First-principles data

According to LDA, Ba3Sn2O7 (Ruddlesden-Popper) (stress-free, space group I4/mmm, the ideal Ruddlesden-Popper cell's axes a ≤ b, single domain at 0 K and fixed strain) (remark: not checked against measurements) has a permittivity between fields of ±1 MV/cm (along b) of 20.4, a polarization induced by 1 MV/cm (along b) of 1.72 μC/cm² and an energy density stored at 1 MV/cm (along b) of 0.86 J/cm³.
At the rev-vdW-DF2 level, Zn(C2H5)(acac) adsorbed on the Ru(0001) surface (acac: acetylacetonate) shows a shortest bond from adsorbate Zn to surface Ru of 2.61 Å, a shortest bond from adsorbate H to surface Ru of 1.91 Å, a shortest bond from adsorbate O to surface Ru of 2.14 Å, a shortest bond from adsorbate C to surface Ru of 2.20 Å, a Zn-C bond length within the adsorbate of 1.98 Å and a longest C-C bond length within the adsorbate of 1.52 Å.
According to PBE0-D3(BJ)//ωB97X-D3(BJ), the gas-phase dissociation PH(CF3) → PH + CF3 (remark: not checked against measurements) has a bond dissociation energy at 0 K of 2.75 eV.
According to ωB97M-V//ωB97X-D3(BJ), gaseous NbF5(C2H4) (name: (ethylene)pentafluoroniobium) has a Nb 4d share of the extra electron's orbital in the relaxed anion of 51 %, a C 2p share of the extra electron's orbital in the relaxed anion of 22 %, a F 2p share of the extra electron's orbital in the relaxed anion of 18 %, a share of the extra electron's orbital in the relaxed anion that lies outside the free atoms' occupied shells of 7 % and a root-mean-square radius of the extra electron's orbital in the relaxed anion of 1.7 Å.
At the scalar-relativistic ωB97M-V level, an isolated Tc⁰–Sn⁰ atom pair (lowest state found, referenced to the free atoms) (remark: not checked against measurements) shows an interaction energy (2.4 Å apart) of -1.923 eV.
At the optB88-vdW//rev-vdW-DF2 level, the elementary step CH3NCH* → CH3NC* + H* on the Ru/Si-terminated (110) surface of RuSi in the CsCl structure type (remark: the same calculation in rev-vdW-DF2 missed its lab check) shows an activation barrier from the adsorbed reactant of 1.05 eV.
At the ωB97X-D3(BJ) level, gaseous AlMe(dmae)⁻ (singlet, anion of: (2-dimethylaminoethoxo)(methyl)aluminium) shows a Al-C distance (center to ligand) of 2.066 Å, a Al-O distance of 1.846 Å, a Al-N distance of 2.308 Å, a C-Al-N angle of 92 degrees, a C-Al-O angle of 102 degrees and a N-Al-O angle of 80 degrees.
At the scalar-relativistic r2SCAN level, an isolated N⁰–Ti⁰ atom pair (nitrogen projectile, titanium target at rest, energies in the laboratory system, classical scattering by the repulsive branch of the lowest state identified) (remark: not checked against measurements) shows a nuclear stopping cross section (at 129 eV) of 87.4 eV Å², a nuclear stopping cross section (at 388 eV) of 156 eV Å², a nuclear stopping cross section (at 1293 eV) of 238 eV Å² and a nuclear stopping cross section (at 3878 eV) of 286 eV Å².